Calculated properties

We ran r2SCAN meta-GGA on SrAl2 (Imma) and found that its intraband plasma frequency is 2.42 eV, its vF,rms is 5.94 ×10⁵ m/s, its λ × ρ0 is 54.2 ×10⁻¹⁶ Ω m², its minimum plasma energy ħω_p is 1.86 eV, its ωp,max is 3.09 eV and its ρ × λ (best axis) is 35.7 ×10⁻¹⁶ Ω m².